Computed values

PET-OMAD-S (machine-learned potential) gives Sn2Pb2P2BrCl (P2/m) a formation energy of -0.4 eV/atom. SevenNet-l3i5 (machine-learned potential) gives a two-dimensional structure of GeSb2Se2Te2 (R3m) (1 layer thick) (remark: doubtful: it includes the strain energy of another functional's geometry) a formation energy of -0.2 eV/atom. r2SCAN+D3(BJ) gives H4CdZnO4 (P2/m) a formation energy of -1.2 eV/atom. LDA gives MgZnSi2O6 (R3) (remark: doubtful: it includes the strain energy of another functional's geometry) a formation energy of -2.9 eV/atom. optB88-vdW predicts that BiSbTe3 (R-3m) (remark: doubtful: it includes the strain energy of another functional's geometry) has a formation energy of -0.2 eV/atom. GGA-PBE gives Ga2NP (P3m1) a formation energy of -0.2 eV/atom. LDA predicts that InAl3N2AsP (Pm) (remark: doubtful: it includes the strain energy of another functional's geometry) has a formation energy of -0.7 eV/atom. AM05 gives CoNi3GeSi3 (Imm2) (remark: doubtful: it includes the strain energy of another functional's geometry) a formation energy of -0.5 eV/atom. PBE+D3(BJ) gives Cd2Al4Se3S5 (Cm) (remark: doubtful: it includes the strain energy of another functional's geometry) a formation energy of -1.0 eV/atom. GGA-PBEsol gives Hf2Zr2TaNbN6 (Amm2) a formation energy of -1.6 eV/atom. GGA-PBE gives FeRu (P4/mmm) (remark: doubtful: it includes the strain energy of another functional's geometry) a formation energy of 0.2 eV/atom. GGA-PBEsol predicts that MnCoGe2 (C2/m) has a formation energy of -0.2 eV/atom. MACE-MPA-0 (machine-learned potential) predicts that LuAl3O6 (R-3) has a formation energy of -3.2 eV/atom. GGA-PBEsol predicts that AuCuSn8 (C222) has a formation energy of -0.1 eV/atom. optB88-vdW gives NiCu (Pm-3m) (remark: doubtful: it includes the strain energy of another functional's geometry) a formation energy of 0.1 eV/atom. PET-OMat-S (machine-learned potential) predicts that Sn2Pb2SSe2Te (Pmmm) has a formation energy of -0.4 eV/atom. GGA-PBE gives HfTa3Nb2N6 (Cm) a formation energy of -1.1 eV/atom. r²SCAN gives Zr2AlP (Pmn2_1) (remark: doubtful: it includes the strain energy of another functional's geometry) a formation energy of -1.0 eV/atom. BLYP predicts that NaScSTe (R3m) has a formation energy of -1.5 eV/atom. GGA-PBE gives a two-dimensional structure of Bi3Sb3Se3Te2S4 (remark: doubtful: it includes the strain energy of another functional's geometry) a formation energy of -0.2 eV/atom. PET-MAD-S 1.6 (machine-learned potential) gives Ta3ZrNb2Sn2 (Pmm2) a formation energy of -0.2 eV/atom. LDA predicts that a two-dimensional structure of BiInSb2Te6 (Cm) (1 layer thick) (remark: doubtful: it includes the strain energy of another functional's geometry) has a formation energy of -0.1 eV/atom. LDA predicts that a two-dimensional structure of NbS2 (P6_3/mmc) (1 layer thick) (remark: doubtful: it includes the strain energy of another functional's geometry) has a formation energy of -1.2 eV/atom. PW91 predicts that Si3Sn2Ge (Cm) has a formation energy of 0.1 eV/atom.